| Formula | Space group | System | Method | Remark | Result |
|---|---|---|---|---|---|
| free-standing (010) slab of antipolar orthorhombic (Pbca) HfO<sub>2</sub> with 6 cation layers | - | indexed with a = 10.0 Å, b = 5.2 Å, c = 5.0 Å, 2 × (O → 2 F) per 50 Å² surface cell on each side | r²SCAN+rVV10 | not checked against measurements; the k-mesh can miss a band edge | EA (bulk band edge, mean of both faces) 3.44 eV |
| a Ga vacancy with added H near the interface of Al2O3 on GaN(0001) | - | 3.4 Å into the GaN from interface 1, the Ga face, (0001), of GaN against Al2O3 | HSE06 hybrid DFT | one site in one model; the defect moves or rebonds away from this site; includes a wider rearrangement of the stack; not checked against measurements | H passivation (binding) energy vs. interstitial H at 5.1 Å depth in GaN, E<sub>F</sub> − E<sub>VBM</sub> = 0 in GaN, positive if bound 1.46 eV; ΔE<sub>b</sub> (positive if bound) with respect to H_i 5.1 Å deep in the GaN, E<sub>F</sub> at midgap(GaN) 2.52 eV |
| TiC | Fm-3m | Sb on Ti's site | PBEsol on r²SCAN geometries | not checked against measurements | Sb impurity formation energy, referenced to bulk Sb and bulk Ti 6.95 eV |
| F_i in a-In-Zn-O (In:Zn = 5:1) | - | site-averaged value | DD-PBE0 | a learned potential made the glass; not checked against measurements; a lower hop is often missed; one hop doesn't show how mobile it is | smallest single-hop migration energy barrier for F at charge -1 0.99 eV |
| monoclinic zirconia | P2<sub>1</sub>/c | point defect Se<sub>O</sub>, O site surrounded by 3 Zr atoms averaging 2.09 Å away, m<sub>tot</sub>(q = +2) = 0 μB, m<sub>tot</sub>(q = +1) = 1 μB, q = +2 not in its ground-state configuration | r2SCAN meta-GGA | it has rearranged away from the named sites; one charge is never the lowest (negative U); the host also self-traps holes; such barriers missed their lab check, and real ones can be far lower | classical activation energy for hole capture at charge +1, from the CC diagram 0.00 eV; activation barrier for capture of a hole at charge +1, Marcus model 0.00 eV |
| theta-alumina | - | V<sub>O</sub>–Si<sub>Al</sub>, charge +1, at a 3-fold site of O, C1 symmetry, atom: the defect's Si, with 3 O as neighbours | HSE06 at r²SCAN's lattice | - | largest wavenumber from the one-atom partial Hessian (rest of the lattice frozen) 573 cm-1 |
| O vacancy near the interface of La-doped HfO<sub>2</sub>/SiO<sub>2</sub> on Si(001) | - | 4.8 Å into the amorphous HfO2 from interface 2, the first interface of SiO2 with HfO2, total charge 0, reaction: the O vacancy + H2 → 2 H on its cations | r²SCAN+rVV10 | one path at one site in one model; not checked against measurements | energy of the transition state relative to the final state 2.25 eV |
| SiCl₂CH₃* → SiClCH₃* + Cl* on Si-terminated HfSi(210) (b < c < a) | - | - | r²SCAN+rVV10//rev-vdW-DF2 | the same calculation in rev-vdW-DF2 missed its lab check | forward barrier E<sub>a</sub>,fwd, referenced to the adsorbed reactant 0.13 eV |
| Pt | Fm-3m | free-standing 1.13 nm thick (111) film, 5 atomic layers, with 7.5 O atoms/nm² adsorbed in an ordered layer on the top face, 300 K, current along [10-1] | RPBE on rescaled PBEsol geometries | not checked against measurements | conductance per unit width in the ballistic limit (Fermi energy shifted by -0.2 eV) 19.1 G₀/nm; conductance per unit width in the ballistic limit (Fermi energy shifted by -0.1 eV) 18.4 G₀/nm; conductance per unit width in the ballistic limit (Fermi energy shifted by +0.1 eV) 14.4 G₀/nm; conductance per unit width in the ballistic limit (Fermi energy shifted by +0.2 eV) 13.2 G₀/nm |
| WCl<sub>5</sub> on clean Si<sub>0.5</sub>Ge<sub>0.5</sub>(100)-p(2×2) with buckled dimers | - | coverage 0.82 per nm², reacted: split into WCl3 (on Ge) and 2 × Cl (on Si), 2 W-Cl bonds opened | rev-vdW-DF2//r²SCAN+rVV10 | the same calculation in r2SCAN+rVV10 missed its lab check; one random arrangement of the alloy; other products may be lower | reactive adsorption energy from the gas (negative if exothermic) -2.76 eV |
| diffusion of the pair of substitutional P and a vacancy on Cu sites along the (112)[1-10] symmetric tilt grain boundary in θ-CuAl2 | - | - | DFT (PBEsol) | not checked against measurements; the defect's lowest form includes an antisite, and might come apart | defect formation energy at the boundary minus that of the same defect in bulk CuAl<sub>2</sub> -0.55 eV |
| thermal ALD of Mo2N on Mo/N-terminated β-Mo2N(001) from MoCl4, then NH3, then H2 | - | doses: 10 Pa for 2 s then 100 Pa for 10 s then 100 Pa for 10 s, with 5 s purges | a mean-field microkinetic model on r²SCAN+rVV10//rev-vdW-DF2 (worse than guessing on published processes) | this model missed its lab check; the model lacks some of a nitride's states, so a lack of growth may be false; saturation is unsure, as dense layers rebuild the surface; no growth of Mo2N; that may be false, as this functional puts deposition too far uphill | net Mo gain per ALD cycle at a substrate temperature of 100 °C 0.00 atoms/nm²; net N gain per ALD cycle at a substrate temperature of 100 °C 0.00 atoms/nm²; net Mo gain per ALD cycle at a substrate temperature of 200 °C 0.00 atoms/nm²; net N gain per ALD cycle at a substrate temperature of 200 °C 0.00 atoms/nm²; net Mo gain per ALD cycle at a substrate temperature of 300 °C 0.013 atoms/nm²; net N gain per ALD cycle at a substrate temperature of 300 °C 0.013 atoms/nm² |
| amorphous 10:1:1 indium-gallium-zinc oxide | - | O atom (neighbours Ga at 1.82 Å (which has 4 O), In at 2.08 Å (4 O), In at 2.17 Å (5 O); 2.42 Å from the defect) at an O vacancy (charge +2; the missing O was bonded to 3 In and 1 Ga; nearest metals Ga at 2.2 Å, In at 2.3 Å, In at 2.8 Å and Ga at 3.9 Å) | r²SCAN with a full core hole | such values missed their lab check; a learned potential made the glass; includes a lasting rearrangement of the glass | shift in the O K-edge absorption threshold with respect to the same atom without the defect -0.14 eV; E<sub>centroid</sub>(with defect) − E<sub>centroid</sub>(without defect) for the same atom's O K-edge absorption -0.24 eV |
| N-on-O substitutional defect near the amorphous Al<sub>2</sub>O<sub>3</sub>/amorphous InGaZn<sub>4</sub>O<sub>7</sub> heterointerface | - | 6.4 Å into the a-InGaZn<sub>4</sub>O<sub>7</sub> from interface 1 | HISS | one site in one model; a nearby site is lower; a lower state of another sort isn't counted; includes a wider rearrangement of the stack; the same calculation in HSE06 missed its lab check | defect level (+5/+3) above E<sub>V</sub> of a-InGaZn<sub>4</sub>O<sub>7</sub> 1.81 eV; defect level (+5/+2) above E<sub>V</sub> of a-InGaZn<sub>4</sub>O<sub>7</sub> 1.76 eV |
| α-cristobalite SiO2(101) with 4.9 single silanols per nm² | - | etch step (*NH)Si(CH3)3 + HCl(g) → *NH2 + SiCl(CH3)3(g) (HCl breaking the last Si-N back bond), 1.63 nm² cell | HSE06-D3(BJ)//r²SCAN+rVV10 with a ωB97M-V cluster correction | r2SCAN+rVV10 missed its lab check on barriers; a higher saddle may lie on the way; the saddle covers only a later part of the step; the saddle covers only part of the step | reverse barrier from the adsorbed products 0.93 eV |
| cubic nickel disilicide | Fm-3m | point defect Al<sub>i</sub> | optB86b-vdW on r²SCAN geometries | not checked against measurements; it pushes an atom of Si off its site | solution energy of Al relative to bulk Al 3.04 eV |
| wurtzite AlN | P63mc | Si on N's site, charge +1, 2 unpaired electrons, no free-carrier scattering, 1e20 defects/cm³, averaged over directions | r²SCAN + T-matrix and Boltzmann transport | this method missed its lab check on dopants that give free carriers; the defect's scattering is probably a little low; leaves out scattering by the defect's spin or reorientation | lattice thermal conductivity at 300 K with defect scattering from force-constant changes only 92.6 W m⁻¹ K⁻¹ |
| H substituting for one Si atom at a depth of 3.8 Å in Co/Si-terminated CoSi<sub>2</sub>(110) | - | - | rev-vdW-DF2 | - | height of H relative to the top atomic plane of the clean surface -3.99 angstrom; H off-centering distance 0.74 angstrom; nearest-neighbor H–Co distance 1.74 angstrom; net Bader charge of H -0.20 e; largest shift in a host atom's position 0.65 angstrom |
| hexagonal zirconium diboride | P6/mmm | point defect La<sub>Zr</sub> | RPBE on r²SCAN geometries | not checked against measurements; may not be converged with the cell's size | La impurity formation energy, referenced to bulk La and bulk Zr 4.06 eV |
| monoclinic IGZO | P2/m | V<sub>In</sub>–Hf<sub>In</sub>, Ga and Zn ordered in rows, charge -1, spin 1/2, on the In site with 6 O at a mean 2.19 Å and the In site with 6 O at a mean 2.19 Å, about C1 symmetry, nucleus: In with 6 O at 2.11 to 2.26 Å, 3.99 Å from the atom with the most spin | DD-PBE0 on HSE06 geometries | the sign means little, as η is near 1 | ¹¹⁵In nuclear quadrupole coupling constant -132 MHz |
| amorphous 1:1:4 indium-gallium-zinc oxide | - | O atom (neighbours Zn at 1.98 Å (which has 5 O), Zn at 2.02 Å (4 O), Zn at 2.06 Å (4 O), In at 2.08 Å (3 O); 4.28 Å from the defect) at an O vacancy holding one H (charge 0; as H on metal; the missing O was bonded to 1 In and 2 Zn; nearest metals Zn at 1.6 Å, In at 2.1 Å, In at 2.5 Å, Ga at 3.0 Å and Zn at 3.0 Å) | LAK on r²SCAN geometries | not checked against measurements; a learned potential made the glass; this form is never the stable one in HSE06 | ¹⁷O isotropic hyperfine coupling constant -43.9 MHz; smallest-magnitude principal component of the oxygen-17 hyperfine interaction -31.5 MHz; intermediate-magnitude principal value of the ¹⁷O hyperfine tensor -31.6 MHz; ¹⁷O hyperfine coupling A<sub>zz</sub> (largest-magnitude principal value) -68.5 MHz |
| triclinic ordered GeSe<sub>0.75</sub>S<sub>0.25</sub> | P-1 | point defect Ga<sub>Ge</sub>, ordered alloy, host site 2i (neighbors: 1 × S, 2 × Se, ⟨d⟩ = 2.53 Å) | DD-RSH-CAM | a charge may not be stable; unreliable, as a larger cell changes the relaxation energy greatly; this method missed its lab check on levels | lattice relaxation energy for electron capture by the 0 charge state 0.36 eV; average phonon energy for electron capture in charge state 0 22 meV |
| magnesium oxide | - | Li<sub>Mg</sub>–Li<sub>Mg</sub>, charge -1, spin 1/2, about C2v symmetry, nucleus: O with 4 Mg at 2.09 to 2.13 Å and 2 Li at 2.33 to 2.34 Å, with the most spin | HSE06 hybrid DFT | HSE06, which gave the structure, may spread the hole too far | local p-channel spin population (PAW-sphere projection) 0.585 electrons |
| oxidation of the Si–H bond of SiH<sub>3</sub>-H in aqueous H<sub>2</sub>O<sub>2</sub>/NH<sub>3</sub> solution | - | +3 explicit H2O, [preassociated etchant] = 1 M, stepwise oxidation | PBE0-D3(BJ)/SMD//B3LYP-D4 | this method missed its lab check | overall free-energy barrier ΔG‡ (25 °C, largest climb from the reactants or any earlier minimum) 96.1 kJ mol⁻¹; log10 of the reaction rate per bond in 1/s from the Eyring equation at 25 °C with the preassociated etchant complex at 1 M -4.0 |
| indium phosphide | - | point defect Pd<sub>In</sub>, spin magnetic moments of 3 and 2 μB in charge states 0 and -1, respectively | HSE06 hybrid DFT | the spin is unsure; such values missed their lab check | energy released on relaxing charge state 0 from the equilibrium geometry of charge state -1 to its own 0.17 eV; Huang-Rhys parameter for charge state 0, from the relaxed geometry of charge state -1 12; effective vibrational energy ħΩ of the charge 0 state along the 0/-1 configuration coordinate 12 meV; energy released on relaxing charge state -1 from the equilibrium geometry of charge state 0 to its own 0.17 eV; Huang-Rhys parameter for charge state -1, from the relaxed geometry of charge state 0 12; effective vibrational energy ħΩ of the charge -1 state along the 0/-1 configuration coordinate 13 meV |
| (0001) surface of β-Si<sub>3</sub>N<sub>4</sub> bearing 6.0 NH<sub>2</sub> and 6.0 NH per square nanometer | - | gain peak (mostly the N-H stretch of hydrogen-bonded NH2 bonded to Si; the higher in wavenumber of 2 such) in the infrared difference spectrum (after less before, reacting groups only, field normal to the surface, 20 cm-1 line width) of the step N-Hf(NH2)(NMe2)2* + NH3 → N-Hf(NH2)2(NMe2)* + HNMe2 (earlier: Hf(NMe2)4 binds at N-H and loses NMe2 as HNMe2, then NH3 replaces the grafted group's NMe2 with NH2, releasing HNMe2), in-plane cell area of 1.5 nm² | r²SCAN+rVV10 | such values missed their lab check in r2SCAN+rVV10; the product may have lower forms | vibrational frequency in the harmonic approximation 3545 cm-1 |
| wurtzite ZnO | P63mc | Pd on Zn's site, charge +1, spin 3/2, about C3v symmetry, nucleus: Zn with 4 O at 1.95 to 2.01 Å, 3.3 Å from the atom with the most spin, mean of 6 alike | r²SCAN on HSE06 geometries | the isotropic part lacks core polarization | isotropic hyperfine coupling constant of ⁶⁷Zn -2.32 MHz; ⁶⁷Zn anisotropic hyperfine constant b (A∥ = a + 2b) -0.44 MHz |
| loss of one H atom from adsorbed BH<sub>3</sub> to the Mo(321) surface, leaving BH<sub>2</sub>* and H*, at a (CH<sub>3</sub>)<sub>3</sub>CN precoverage of 3.0 per nm² | - | in-plane cell area 1.67 nm² | rev-vdW-DF2 | this method missed its lab check on clean surfaces' barriers; the layer has a lower arrangement that the search missed; counts from the reactant's rearranged layer; the search may have missed a lower arrangement of the layer; the clean surface's cell may differ in width | transition-state destabilisation relative to the clean surface, both energies referenced to the gas (positive = less stable) -0.26 eV |
| cubic titanium nitride | Fm-3m | free-standing (100) slab, 1.06 nm thick,, slab of 5 atomic layers, ordered H adlayer (5.6 atoms/nm²) on the top surface | r2SCAN meta-GGA | the adsorbed layer is unstable against desorbing as molecules | density of states at the Fermi energy per conductor atom 0.392 states/(eV atom) |
| C transport along the coincidence interface of Cu(111) with α-Al<sub>2</sub>O<sub>3</sub>(0001), Al-terminated | - | lattices matched 13:4 by surface cells, in-plane rotation 13.9°, Al<sub>2</sub>O<sub>3</sub> lattice strained to fit by -4.2% and -4.2% | RPBE | the same calculation in r2SCAN missed its lab check; an idealized interface; the cell's two interfaces act on each other across the thin layer | migration activation energy E<sub>m</sub> of the C interstitial along [-101] 0.75 eV; migration activation energy E<sub>m</sub> of the C interstitial along [1-21] 0.75 eV |
| boron nitride | F4̄3m | substitutional Cu on the B site, net magnetization 3 μB (q = +1), 2 μB (q = 0) | r2SCAN meta-GGA | - | mass-weighted atomic displacement between the relaxed +1 and 0 charge states 0.77 amu^½ Å; maximum ionic displacement between the +1 and 0 charge states 0.07 angstrom |
| an O vacancy with added F near the interface of monoclinic HfO2(001) on amorphous SiO2 | - | 1.5 Å into the monoclinic HfO2 from interface 1 | r2SCAN meta-GGA | one site in one model; not checked against measurements | binding energy of F relative to a free F atom (positive if bound), charge state +1 before and after binding 7.53 eV; binding energy of F relative to a free F atom (positive if bound), charge state 0 before and after binding 6.47 eV; binding energy of F relative to a free F atom (positive if bound), charge state -1 before and after binding 7.22 eV; binding energy (positive if bound) relative to a free F atom (Fermi level at the CBM of monoclinic HfO2) 7.19 eV |